Formula  Case  Method  Remark  Result
a-InGaZnO4  Zn atom (bonded to 4 O; 3.52 Å from the defect) at an O vacancy holding one H (charge +1; as H on metal; the missing O was bonded to 1 In, 1 Ga and 1 Zn; nearest metals Ga at 2.0 Å, Zn at 2.0 Å, In at 2.5 Å, Zn at 3.2 Å and In at 3.4 Å)  HSE06 on r2SCAN geometries  such values missed their lab check; a learned potential made the glass  ⁶⁷Zn quadrupole coupling C_Q (eQV_zz/h) 26.7 MHz
amorphous oxide with a metal composition of In:Ga:Zn = 2:1:3  Zn atom (bonded to 4 O at 1.97 to 2.05 Å), defect-free, quenched sample 2  HSE06 on r2SCAN geometries  such values missed their lab check; a learned potential made the glass; the sign means little, as η is near 1  ⁶⁷Zn quadrupole coupling C_Q (eQV_zz/h) -11.4 MHz
amorphous oxide with a metal composition of In:Ga:Zn = 1:3:2  Zn atom (bonded to 5 O; 2.52 Å from the defect) at interstitial H (charge +1; as a hydroxyl; nearest metals Ga at 2.4 Å, Zn at 2.5 Å, Zn at 2.8 Å, Zn at 2.9 Å and Zn at 2.9 Å)  r²SCAN  such values missed their lab check; a learned potential made the glass  ⁶⁷Zn quadrupole coupling C_Q (eQV_zz/h) -5.3 MHz; quadrupolar asymmetry 0.06
amorphous Ga-Zn mixed oxide with a molar Ga-to-Zn ratio of 1:2  Zn atom (bonded to 4 O; 3.93 Å from the defect) at interstitial H (charge +1; as a hydroxyl; nearest metals Ga at 2.4 Å, Zn at 2.4 Å, Zn at 2.4 Å, Zn at 2.7 Å and Zn at 2.9 Å)  r²SCAN  such values missed their lab check; a learned potential made the glass; includes a lasting rearrangement of the glass  ⁶⁷Zn quadrupole coupling C_Q (eQV_zz/h) -26.0 MHz; quadrupolar asymmetry 0.59